{"formula": "O–Cr pair (neutral atoms, isolated)", "case": "lowest state found, repulsive part of V(R), classical collision of moving O with stationary Cr, lab-frame projectile energy", "xc": "scalar-relativistic r2SCAN", "remark": "not checked against measurements", "nuclear stopping cross section at 131 eV [eV Å²]": 92.1, "nuclear stopping cross section at 392 eV [eV Å²]": 165, "nuclear stopping cross section at 1308 eV [eV Å²]": 273, "nuclear stopping cross section at 3923 eV [eV Å²]": 342}
{"formula": "Sn–Ba pair (neutral atoms, isolated)", "case": "lowest state found, repulsive part of V(R), classical collision of moving Ba with stationary Sn, lab-frame projectile energy", "xc": "scalar-relativistic r2SCAN", "remark": "not checked against measurements", "nuclear stopping cross section at 216 eV [eV Å²]": 655, "nuclear stopping cross section at 647 eV [eV Å²]": 1220, "nuclear stopping cross section at 2157 eV [eV Å²]": 2280, "nuclear stopping cross section at 6470 eV [eV Å²]": 3650}
{"formula": "B–Te pair (neutral atoms, isolated)", "case": "lowest state found, repulsive part of V(R), classical collision of moving Te with stationary B, lab-frame projectile energy", "xc": "scalar-relativistic r2SCAN", "remark": "not checked against measurements", "nuclear stopping cross section at 1280 eV [eV Å²]": 516, "nuclear stopping cross section at 3841 eV [eV Å²]": 851, "nuclear stopping cross section at 12804 eV [eV Å²]": 1310, "nuclear stopping cross section at 38412 eV [eV Å²]": 1650}
{"formula": "Rb–Tc pair (neutral atoms, isolated)", "case": "lowest state found, repulsive part of V(R), classical collision of moving Tc with stationary Rb, lab-frame projectile energy", "xc": "scalar-relativistic r2SCAN", "remark": "not checked against measurements", "nuclear stopping cross section at 215 eV [eV Å²]": 509, "nuclear stopping cross section at 644 eV [eV Å²]": 974, "nuclear stopping cross section at 2146 eV [eV Å²]": 1770, "nuclear stopping cross section at 6437 eV [eV Å²]": 2760}
{"formula": "Ca–Au pair (neutral atoms, isolated)", "case": "lowest state found, repulsive part of V(R), classical collision of moving Ca with stationary Au, lab-frame projectile energy", "xc": "scalar-relativistic r2SCAN", "remark": "not checked against measurements", "nuclear stopping cross section at 120 eV [eV Å²]": 148, "nuclear stopping cross section at 361 eV [eV Å²]": 281, "nuclear stopping cross section at 1203 eV [eV Å²]": 522, "nuclear stopping cross section at 3610 eV [eV Å²]": 824}
{"formula": "Sc–Lu pair (neutral atoms, isolated)", "case": "lowest state found, repulsive part of V(R), classical collision of moving Sc with stationary Lu, lab-frame projectile energy", "xc": "scalar-relativistic r2SCAN", "remark": "not checked against measurements", "nuclear stopping cross section at 126 eV [eV Å²]": 167, "nuclear stopping cross section at 377 eV [eV Å²]": 315, "nuclear stopping cross section at 1257 eV [eV Å²]": 583, "nuclear stopping cross section at 3771 eV [eV Å²]": 925}
{"formula": "Sr–W pair (neutral atoms, isolated)", "case": "lowest state found, repulsive part of V(R), classical collision of moving W with stationary Sr, lab-frame projectile energy", "xc": "scalar-relativistic r2SCAN", "remark": "not checked against measurements", "nuclear stopping cross section at 310 eV [eV Å²]": 681, "nuclear stopping cross section at 929 eV [eV Å²]": 1320, "nuclear stopping cross section at 3098 eV [eV Å²]": 2500, "nuclear stopping cross section at 9294 eV [eV Å²]": 4150}
{"formula": "C–Si pair (neutral atoms, isolated)", "case": "lowest state found, repulsive part of V(R), classical collision of moving Si with stationary C, lab-frame projectile energy", "xc": "scalar-relativistic r2SCAN", "remark": "not checked against measurements", "nuclear stopping cross section at 334 eV [eV Å²]": 253, "nuclear stopping cross section at 1001 eV [eV Å²]": 377, "nuclear stopping cross section at 3338 eV [eV Å²]": 524, "nuclear stopping cross section at 10015 eV [eV Å²]": 569}